Simulation summary

When the (100) surface of Zr2Co2Sn (space group P4/mbm) (10.6 Å film) is calculated with LDA (remark: doubtful: it includes the strain energy of another functional's geometry), the γ_surf is 2.0 J/m^2.

We ran vdW-DF2 on the (010) surface of Ag2HgSiSe3Te (space group Cm) (16.7 Å film) (remark: doubtful: it includes the strain energy of another functional's geometry) and found that its γ_surf is 0.3 J/m^2.

We ran PBEsol on the (10-10) surface plane of CeSn (space group P63/mmc) (slab thickness = 7.5 Å) and found that its γ_surf is 0.7 J/m^2.

When the (100) surface plane of AgCl6CuTl2 (space group I4/mmm) (slab thickness = 13.7 Å) is calculated with r2SCAN+SOC (remark: doubtful: it includes the strain energy of another functional's geometry), the γ_surf is 0.2 J/m^2.

When the (001) surface plane of Cu4Pt (space group I4/m) (slab thickness = 5.5 Å) is calculated with r2SCAN+SOC, the γ_surf is 1.8 J/m^2.

When the (110) surface plane of Mn3Nb2Ti (space group P4/mmm) (slab thickness = 6.4 Å) is calculated with PET-OMat-S (machine-learned potential), the γ_surf is 2.4 J/m^2.

When the (110) surface plane of GeLiPdSc (space group F-43m) (slab thickness = 8.8 Å) is calculated with TPSS (remark: doubtful: it includes the strain energy of another functional's geometry), the γ_surf is 1.2 J/m^2.

We ran r²SCAN on the (110) surface plane of NbSnTi2 (space group Ama2) (slab thickness = 8.5 Å) and found that its γ_surf is 1.8 J/m^2.

We ran EAM (force field) on the (110) surface plane of AgPt (space group P4/nmm) (slab thickness = 5.9 Å) and found that its γ_surf is 1.6 J/m^2.

When the (100) surface of Ta8Nb5 (space group P-1) (10.5 Å film) is calculated with HSE06 (remark: doubtful: it includes the strain energy of another functional's geometry), the γ_surf is 2.6 J/m^2.

We ran r²SCAN on the (110) surface plane of GeSi3VW (space group P4mm) (slab thickness = 9.0 Å) and found that its γ_surf is 2.2 J/m^2.

When the (110) surface plane of AuZn2Zr (space group F-43m) (slab thickness = 4.5 Å) is calculated with PET-OMat-S (machine-learned potential), the γ_surf is 1.1 J/m^2.

When the (100) surface plane of ordered InP0.2As0.4Sb0.4 (space group Imm2) (slab thickness = 8.8 Å) is calculated with LDA (remark: doubtful: it includes the strain energy of another functional's geometry), the γ_surf is 0.6 J/m^2.

When the (001) surface plane of lithium hexafluorostannate (Li2SnF6) (space group P42/mnm) (slab thickness = 18.4 Å) is calculated with HSE06, the γ_surf is 0.2 J/m^2.

When the (001) surface plane of Ag3Al (space group C2/c) (slab thickness = 7.0 Å) is calculated with r2SCAN+D3(BJ), the γ_surf is 1.2 J/m^2.

When the (110) surface plane of Co2YZr (space group P4/mmm) (slab thickness = 9.0 Å) is calculated with PET-OMat-S (machine-learned potential), the γ_surf is 1.2 J/m^2.

We ran AM05 on the (11-20) surface of BaCuSi (space group P-6m2) (12.3 Å film) (remark: doubtful: it includes the strain energy of another functional's geometry) and found that its γ_surf is 0.9 J/m^2.

When the (11-20) surface plane of AlMnPt (space group P63/mmc) (slab thickness = 6.4 Å) is calculated with PBEsol, the γ_surf is 1.9 J/m^2.

When the (110) surface plane of AuNiSb (space group F-43m) (slab thickness = 10.6 Å) is calculated with r²SCAN, the γ_surf is 0.9 J/m^2.

We ran r2SCAN+D3(BJ) on the (100) surface plane of C3HfSi2 (space group Imm2) (slab thickness = 8.0 Å) and found that its γ_surf is 2.3 J/m^2.

When the (100) surface plane of Cl4HNa5 (space group I4/mmm) (slab thickness = 3.9 Å) is calculated with r²SCAN, the γ_surf is 0.3 J/m^2.

When the (010) surface plane of Ga2SeTe2 (space group Cc) (slab thickness = 10.5 Å) is calculated with HISS (remark: doubtful: it includes the strain energy of another functional's geometry), the γ_surf is 0.5 J/m^2.

When the (010) surface of Co2Hf3Ge4 (space group C2/m) (6.0 Å film) is calculated with HSE06 (remark: doubtful: it includes the strain energy of another functional's geometry), the γ_surf is 1.3 J/m^2.

When the (110) surface plane of C4Mo3Ta3 (space group P4mm) (slab thickness = 6.6 Å) is calculated with r2SCAN+SOC (remark: doubtful: it includes the strain energy of another functional's geometry), the γ_surf is 1.8 J/m^2.

We ran LDA on the (110) surface plane of C2CoLa (space group Amm2) (slab thickness = 11.8 Å) (remark: doubtful: it includes the strain energy of another functional's geometry) and found that its γ_surf is 1.5 J/m^2.

We ran LDA on the (100) surface plane of uranium dibismuthide (UBi2) (space group P4/nmm) (slab thickness = 4.4 Å) (remark: not the ground state; doubtful: it includes the strain energy of another functional's geometry) and found that its γ_surf is 1.0 J/m^2.

We ran SevenNet-l3i5 (machine-learned potential) on the (100) surface plane of ordered PtGe0.5Si0.5 (space group Pmma) (slab thickness = 9.8 Å) and found that its γ_surf is 0.7 J/m^2.

When the (010) surface plane of AuIn3Sr2 (space group Cm) (slab thickness = 7.3 Å) is calculated with HSE06 (remark: doubtful: it includes the strain energy of another functional's geometry), the γ_surf is 0.7 J/m^2.

We ran r²SCAN on the (110) surface plane of Au2InSb (space group P4/mmm) (slab thickness = 5.6 Å) and found that its γ_surf is 0.5 J/m^2.

When the (010) surface plane of AgCuNiSn (space group P21/m) (slab thickness = 6.5 Å) is calculated with LDA (remark: doubtful: it includes the strain energy of another functional's geometry), the γ_surf is 1.5 J/m^2.

When the (100) surface plane of FeGe2RuSr (space group I-4m2) (slab thickness = 6.1 Å) is calculated with PBEsol, the γ_surf is 1.5 J/m^2.

When the (10-11) surface of Pt6Ga8Ge (space group R-3) (11.8 Å film) is calculated with BEEF-vdW (remark: doubtful: it includes the strain energy of another functional's geometry), the γ_surf is 1.1 J/m^2.